DFT results

With PBEsol (partly with r2SCAN force constants) + T-matrix and Boltzmann transport, we obtain for V on Si's site in 4H-SiC [P63mc] (4H polytype, quasi-cubic (k) Si site, charge -1, 2 unpaired electrons, no free-carrier scattering, 1e20 defects/cm³) (remark: the same calculation in r2SCAN missed its lab check on dopants that give free carriers; the defect's scattering is probably a little low; leaves out scattering by the defect's spin or reorientation; from a small supercell, whose images affect the defect strongly; sensitive to a small gap between the defect's levels) a lattice thermal conductivity perpendicular to the c axis at room temperature of 207 W/m-K and a c-axis lattice thermal conductivity κ$_L$ at room temperature of 179 W/m-K.